Calculated properties

When the reaction PH2* + H* → PH* + H2(g) (elimination from an adsorbed fragment; the group's H leaves with the other site's H) at two bonded surface atoms (Ge-PH2 and Ge-H) on H/Ge(110) surface, H-covered everywhere but the reaction site (1.36 nm² slab cell) is calculated with RPBE//r2SCAN+rVV10 (remark: not checked against measurements; the path's product lies well above the lowest), the reverse barrier from the adsorbed products is 0.06 eV.

When the reaction GaCl2* → GaCl* + Cl* (decomposition of an adsorbed fragment; the group's Cl moves to a surface Ge atom that is two bonds from its site, and its Ga atom bonds to a surface Si atom that is two bonds from its site) at the two atoms of one dimer (Si-GaCl2 and Si-Cl) on Si0.5Ge0.5(001)-(2×1) at the Si in-plane lattice parameter (ε = −2.0%), otherwise clean (2.36 nm² slab cell) is calculated with rev-vdW-DF2//r2SCAN+rVV10 (remark: r2SCAN+rVV10 missed its lab check on barriers; may be too high, as neighbouring dimers tilt alike at a saddle; one random arrangement of the alloy; other bonds change too; the saddle may be that of another motion; the surface rearranged as it relaxed), the energy barrier of the reverse step is 0.60 eV.

We ran ωB97M-V//r2SCAN+rVV10 on the reaction Ti(NMe2)4 → Ti(NMe2)3* + NMe2* (dissociative adsorption) on bare InP(110) (1.47 nm² cell) (remark: r2SCAN+rVV10 missed its lab check on barriers; a higher saddle may lie on the way; the saddle covers only a later part of the step; the saddle covers only part of the step; the saddle may be that of another motion) and found that its energy barrier of the reverse step is 0.07 eV.

We ran HSE06-D3(BJ)//r2SCAN+rVV10 on the etch step *Al + *OH + HCl(g) → *Al-Cl + H2O(g) (HCl turning OH into H2O; once the site has reacted with 1 HCl) on bare α-Al2O3(1-102) (1.22 nm² cell) (remark: not checked against measurements; a higher saddle may lie on the way; the saddle covers only a later part of the step; the saddle covers only part of the step) and found that its reverse barrier from the adsorbed products is 0.52 eV.

We ran rev-vdW-DF2//r2SCAN+rVV10 on the etch step (*Si)GeCl3 + Cl(g) → *Si• + GeCl4(g) (Cl• breaking the last Ge-Si back bond, from the Ge side) on Si(111) with one H on each top Si atom (lateral cell area of 1.15 nm²) (remark: r2SCAN+rVV10 missed its lab check on barriers; its electronic state is in doubt; semilocal DFT tends to lower or remove radicals' barriers) and found that its reverse barrier from the adsorbed products is 0.92 eV.

We ran RPBE on a Si dangling bond (backed by three O) near the interface of SiO2 on Si0.75Ge0.25(110) strained to Si (4.3 Å into the amorphous SiO2 from interface 2, total charge 0, reaction: Si-H + HF → Si-F + H2) (remark: one path at one site in one model; the products have a lower arrangement; not checked against measurements) and found that its ETS − EFS is 2.28 eV and its ΔE_rxn is -0.68 eV.

When an O₂Si≡Si• centre near the SiO2/Si(111) interface (1.4 Å into the amorphous SiO2 from interface 1, total charge +1, reaction: Si-H → bare Si + H in a nearby bond) is calculated with HISS (remark: one path at one site in one model; the same calculation in HSE06 missed its lab check), the ETS − EFS is 0.61 eV.

When V_O defect in the interface region of HfSiO4 on Si(001) (7.1 Å into the amorphous HfSiO4 from interface 1, the upper (001) face of Si against HfSiO4, total charge +1, reaction: H in the O vacancy → the vacancy + H on a nearby anion) is calculated with HSE (remark: one path at one site in one model; the products have a lower arrangement; not checked against measurements), the ETS − EFS is 0.47 eV and the ΔE_rxn is 2.15 eV.

When the reaction NH2* + H* → NH3(g) (recombinative desorption) at two neighbouring top atoms (In-NH2 and In-H) on otherwise H-covered InN(0001) (H on three top atoms in four, 1.30 nm² cell) is calculated with r2SCAN+rVV10 (remark: this method missed its lab check on barriers; a structure isn't fully relaxed; its electronic state is in doubt; the surface rearranged as it relaxed), the reverse barrier from the adsorbed products is 1.47 eV and the Ea,overall incl. desorption (largest energy increase from any state to a later one) is 1.47 eV.

When the etch step COF2(g) → COF (on 1 As) + F (on 1 In) (COF2 breaking its C-F bond) on bare In0.5Ga0.5As(110) slab (periodic slab with a lateral area of 1.46 nm²) is calculated with RPBE//r2SCAN+rVV10 (remark: not checked against measurements; the alloy is an ordered stand-in; the path starts from an adduct; the saddle covers only a later part of the step; the saddle covers only part of the step), the Ea (reverse) is 0.51 eV.

We ran HSE on a near-interface O vacancy in polar-face SiO2/4H-SiC interface model 3 (0.6 Å into the amorphous SiO2 from interface 2, the C face, (000-1), of 4H-SiC against SiO2, total charge +1, reaction: among the atoms of Si-H-C, a step that breaks C-H and Si-H and forms C-Si and O-H) (remark: one path at one site in one model; a more direct path may be much lower; the products have a lower arrangement; not checked against measurements) and found that its ETS − EFS is 1.10 eV.

When an O vacancy near the interface of SiO2 on the polar faces of GaN (3.0 Å into the amorphous SiO2 from interface 1, the Ga face, (0001), of GaN against SiO2, total charge 0, reaction: among the atoms of Si-Si + a free H atom, a step that breaks Ga-O and forms Si-H) is calculated with LC-ωPBE (remark: one path at one site in one model; a more direct path may be much lower; a doubtful saddle; no saddle lies above both ends; not checked against measurements), the ETS − EFS is 0.66 eV.